Calculated properties

With r2SCAN+U, we obtain for GaV2O4 (I41/amd) an average QTAIM atomic volume of Ga of 8.8 Å^3, an average QTAIM atomic volume of V of 8.4 Å^3 and an average QTAIM atomic volume of O of 12.0 Å^3. With DFT-r2SCAN, we obtain for Sr3YAl8 (R3m, no. 160) a wavelength of the reflectance dip of 570 nm and a minimum reflectance of the dip of 55 %. Calculations on CaCo9Si4 (I4/mcm) with DFT-r2SCAN yield a Co 3d orbital occupancy per atom of 7.9, an occupied Co 3d band center relative to the Fermi level of -2.36 eV, a Si 3p orbital occupancy per atom of 3.1 and an occupied Si 3p band center relative to the Fermi level of -4.37 eV. With DFT-r2SCAN, we obtain for Gd5Fe2B6 (R-3m, no. 166) a plasma frequency of 1.81 eV, a r.m.s. Fermi speed of 1.96 ×10⁵ m/s, a λ × ρ_0 of 32.4 ×10⁻¹⁶ Ω m², a lowest Drude plasma frequency of 1.77 eV, a ħω_p (max) of 1.82 eV and a figure of merit ρλ along the optimal transport axis of 32.2 ×10⁻¹⁶ Ω m². Calculations on SrGe2F6 (C2/c, no. 15) with DFT-r2SCAN yield a CBM effective mass of 1.20 m0. Calculations on MgNi2IrO6 (R3, no. 146) with r2SCAN+U yield an electron DOS effective mass of 3.3 m0, an effective density of states in the conduction band at room temperature of 1.5e+20 per cm³, an energy of the next same-spin conduction band above the lowest conduction band of 0.32 eV, an opposite-spin CB edge relative to the overall CB minimum of 2.79 eV, a valence-band hole effective mass of 2.3 m0 and a valence-band density-of-states effective mass of 5.2 m0. With r2SCAN+rVV10, we obtain for La3MgO (Imm2, no. 44) an electronic DOS at the Fermi energy of 0.96 per eV per atom. With r2SCAN+rVV10 shifted to the HSE06 gap, we obtain for C30H16CuN6O2 (P-1, no. 2) a refractive index for 589 nm light polarised at an angle of 37° to the a-axis of 1.16, a refractive index at 589 nm at 42° to the c axis of 2.07 and a real part of the refractive index at 589 nm with the electric field 24° off the b axis of 2.34. Calculations on Na3HO (P21/m) with DFT-r2SCAN yield an effective hole mass parallel to b of 0.78 m0. With r2SCAN+rVV10 shifted to the HSE06 gap, we obtain for Ag2AsPS4 (P1, no. 1) a direct optical absorption onset E_onset at 1 μm⁻¹ of 2.93 eV, a theoretical blueshift of the absorption onset from the bandgap of 0.18 eV, a direct optical absorption onset E_onset at 10 μm⁻¹ of 3.08 eV, an α_dir(589 nm) of 0.00 per μm and a theoretical maximum power conversion efficiency of a 0.5 μm thick solar cell from direct absorption of 5.1 %. Calculations on Ba2AlSbAs (P21/m, no. 11) with r2SCAN+rVV10 yield a R(450 nm) of 33 %, a R(550 nm) of 29 %, a R(633 nm) of 28 % and a R(650 nm) of 29 %. Calculations on Eu2MgTaO6 (P21/c) with DFT-r2SCAN yield a magnitude of the Eu spin magnetic moment with spin-orbit coupling of 6.31 Bohr magnetons and a total spin magnetic moment with spin-orbit coupling of 12.96 μB per formula unit. Calculations on Ca2TaMoO6 (P21/c, no. 14) with DFT-HSE06 yield a theoretical band gap of 2.35 eV. Calculations on Ce4FeBi2 (I4/mmm, no. 139) with r2SCAN+rVV10 yield a plasma frequency of 2.28 eV, a r.m.s. Fermi speed of 2.74 ×10⁵ m/s, a λ × ρ_0 of 29.3 ×10⁻¹⁶ Ω m², a lowest Drude plasma frequency of 1.53 eV, a ħω_p (max) of 2.58 eV and a figure of merit ρλ along the optimal transport axis of 23.2 ×10⁻¹⁶ Ω m². With r2SCAN+rVV10, we obtain for Rb2TaSeCl5 (I4mm, no. 107) an ab-plane effective electron mass of 1.3 m0. Calculations on Zr2ZnGa9 (P4/mmm) with DFT-r2SCAN yield a plasma frequency of 5.89 eV, a r.m.s. Fermi speed of 6.83 ×10⁵ m/s, a λ × ρ_0 of 10.9 ×10⁻¹⁶ Ω m², a lowest Drude plasma frequency of 5.32 eV, a ħω_p (max) of 6.15 eV and a figure of merit ρλ along the optimal transport axis of 10.0 ×10⁻¹⁶ Ω m².